Calculated properties

[DD-r2SCAN] sapphire (Al₂O₃), N-on-O substitution (N(O)), charge-state-specific ground-state geometry (remark: not checked against measurements): transition level above valence band (0/-1) = 4.16 eV, pressure coefficient of the transition level's height above the valence band (0/-1) = 5 meV/GPa, pressure coefficient of the transition level's depth below the conduction band (0/-1) = 45 meV/GPa
[HSE] 2H-MoSe₂ [P6₃/mmc], In-on-Mo substitution (In(Mo)) (remark: a charge may not be stable; not checked against measurements): transition level above valence band (-1/-2) = 1.12 eV, transition level below conduction band (-1/-2) = 0.29 eV
[HSE] an adatom of Ni on free-standing monolayer 1T-ZrS2 (remark: such values missed their lab check): transition level above valence band (+2/+1) = 0.29 eV, transition level below conduction band (+2/+1) = 1.77 eV, transition level relative to the vacuum level (+2/+1) = -6.82 eV, transition level above valence band (+1/0) = 1.32 eV, transition level below conduction band (+1/0) = 0.73 eV, transition level relative to the vacuum level (+1/0) = -5.79 eV
[DD-RSH-CAM] zinc blende BP [F4̄3m], Cr in an interstitial position (Crᵢ) (remark: a lower state may be missing; less sure for a partly filled d or f shell; this method missed its lab check): transition level above valence band (+1/0) = 1.40 eV, transition level below conduction band (+1/0) = 0.55 eV
[r²SCAN] N_O in amorphous In-Ga-Zn-O (In:Ga:Zn = 1:1:4), at the oxygen site bound to zinc at 1.90 and 1.91 Å and to indium at 2.07 Å before defect formation (remark: a learned potential made the glass; not checked against measurements, and a related check on crystals missed; one site in one model; may include the glass's own relaxation; includes a lasting rearrangement of the glass): transition level above valence band (+1/-1) = 0.48 eV
[HISS] beta-Si₃N₄ [P6₃/m], Ti-on-Si substitution (Ti(Si)), spin-polarized, total moment 0 μB at charge state 0 and 1 μB at charge state -1 (remark: this method missed its lab check): transition level above valence band (0/-1) = 3.75 eV, transition level below conduction band (0/-1) = 2.87 eV
[DD-r2SCAN] monoclinic HfO₂ [P2₁/c], La–H defect pair (La(Hf)–Hᵢ), spin-polarized, total moment 0 μB at charge state 0 and 1 μB at charge state -1 (remark: one charge is never the lowest (negative U)): transition level above valence band (0/-1) = 6.10 eV, transition level below conduction band (0/-1) = 0.48 eV
[rev-vdW-DF2] an adatom of Ti on free-standing monolayer PdS2 (pentagonal) (remark: such values missed their lab check): transition level above valence band (+1/0) = -0.91 eV, transition level below conduction band (+1/0) = 2.21 eV, transition level relative to the vacuum level (+1/0) = -6.69 eV, transition level above valence band (0/-1) = 1.15 eV, transition level below conduction band (0/-1) = 0.15 eV, transition level relative to the vacuum level (0/-1) = -4.63 eV
[HSE] C [Fd-3m], Mn on C's site (remark: less sure for a partly filled d or f shell; the host's gap may be too narrow; this method missed its lab check): transition level above valence band (+1/0) = 1.38 eV, transition level below conduction band (+1/0) = 3.92 eV, transition level above valence band (0/-1) = 3.10 eV, transition level below conduction band (0/-1) = 2.20 eV
[HSE] Pt vacancy (V_Pt) in an unsupported 1T-PtSe₂ monolayer (remark: depends on the cell's size; such values missed their lab check): transition level above valence band (+1/0) = 0.30 eV, transition level below conduction band (+1/0) = 1.68 eV, transition level relative to the vacuum level (+1/0) = -5.83 eV
[r2SCAN+rVV10 on r2SCAN geometries] interstitially incorporated Fe in amorphous SiO₂, mean of per-cell minimum-energy sites (remark: not checked against measurements; a learned potential made the glass; inside a band): transition level above valence band (+3/+2) = -0.95 eV
[G0W0@r2SCAN + r2SCAN+rVV10 relaxation energies] 2H-WS₂ [P6₃/mmc], Zr-on-W substitution (Zr(W)) (remark: less sure for a partly filled d or f shell; not converged with the cell's size; not checked against measurements): transition level above valence band (-1/-2) = 0.81 eV
[rev-vdW-DF2] WSe₂ (2H, freestanding monolayer, 4% biaxial tension) with C in place of one Se atom (remark: such values missed their lab check): transition level above valence band (0/-1) = 1.15 eV, transition level below conduction band (0/-1) = -0.06 eV, transition level relative to the vacuum level (0/-1) = -4.27 eV
[HSE] ZnInGaO₄ (zinc indium gallium oxide) [R3m], Sb-on-Zn substitution (Sb(Zn)) (remark: the host's gap may be too narrow): transition level above valence band (+3/+1) = 2.34 eV, transition level below conduction band (+3/+1) = 0.70 eV
[DD-RSH-CAM] GaSb-I, P-on-Ga substitution (P(Ga)) (remark: an unsure finite-size correction; a charge may not be stable; spin-orbit coupling matters here, and is left out): transition level above valence band (+2/+1) = 0.15 eV, transition level below conduction band (+2/+1) = 0.86 eV
[DD-RSH-CAM] cubic BAs [F-43m], interstitial Ta (remark: a lower state may be missing; spin-orbit coupling matters here, and is left out; less sure for a partly filled d or f shell; a charge may not be stable; this method missed its lab check): transition level above valence band (+2/+1) = 0.08 eV, transition level below conduction band (+2/+1) = 1.72 eV
[HSE] Te-I, C in an interstitial position (Cᵢ) (remark: an unsure finite-size correction; a lower state may be missing; spin-orbit coupling matters here, and is left out; a charge may not be stable; this method missed its lab check): transition level above valence band (-1/-2) = 0.65 eV, transition level below conduction band (-1/-2) = 0.07 eV
[G0W0@r2SCAN + r2SCAN relaxation energies] GaAl₇N₈ (gallium aluminum nitride) [Cm], Ta in an interstitial position (Taᵢ), ordered alloy (remark: a lower state may be missing; not converged with the cell's size; spin-orbit coupling matters here, and is left out; less sure for a partly filled d or f shell; the host's gap may be too narrow; not checked against measurements): transition level above valence band (0/-1) = 4.25 eV
[r²SCAN] zircon-type HfSiO₄, Ti-on-Hf substitution (Ti(Hf)), charge-state-specific ground-state geometry (remark: not checked against measurements): transition level above valence band (0/-1) = 3.40 eV, pressure coefficient of the transition level's height above the valence band (0/-1) = 36 meV/GPa, pressure coefficient of the transition level's depth below the conduction band (0/-1) = -11 meV/GPa
[DD-RSH-CAM] w-AlN, Pd in an interstitial position (Pdᵢ) (remark: a lower state may be missing; less sure for a partly filled d or f shell; this method missed its lab check): transition level above valence band (+3/+2) = 0.56 eV, transition level below conduction band (+3/+2) = 5.84 eV, transition level above valence band (+2/+1) = 1.89 eV, transition level below conduction band (+2/+1) = 4.51 eV, transition level above valence band (+1/0) = 2.46 eV, transition level below conduction band (+1/0) = 3.93 eV
[HSE] InAl₇N₈ (indium aluminum nitride) [Cm], As-on-N substitution (As(N)), ordered alloy, Wyckoff position 2a, coordinated by 4 Al at an average distance of 1.94 Å (remark: a charge may not be stable; an unsure finite-size correction; the host's gap may be too narrow): transition level above valence band (+6/+2) = 0.06 eV, transition level below conduction band (+6/+2) = 4.49 eV
[r2SCAN+rVV10 with spin–orbit coupling] substitutional Se on the Sn site in freestanding 1T-SnSe₂ monolayer (remark: an unsure charge correction; such values missed their lab check): transition level above valence band (+2/0) = -0.41 eV, transition level below conduction band (+2/0) = 1.48 eV, transition level relative to the vacuum level (+2/0) = -6.70 eV
[r2SCAN with HSE06 band edges] cuprite Cu₂O, Ta-on-Cu substitution (Ta(Cu)) (remark: spin-orbit coupling matters here, and is left out; less sure for a partly filled d or f shell; a charge may not be stable): transition level above valence band (-1/-2) = 1.98 eV, transition level below conduction band (-1/-2) = 0.05 eV
[r2SCAN+rVV10] Ta on Mo's site in free-standing monolayer MoS2 (2H) under 2% biaxial tension (remark: such values missed their lab check): transition level above valence band (+1/0) = -0.27 eV, transition level below conduction band (+1/0) = 1.56 eV, transition level relative to the vacuum level (+1/0) = -6.29 eV, transition level above valence band (0/-1) = 0.49 eV, transition level below conduction band (0/-1) = 0.81 eV, transition level relative to the vacuum level (0/-1) = -5.53 eV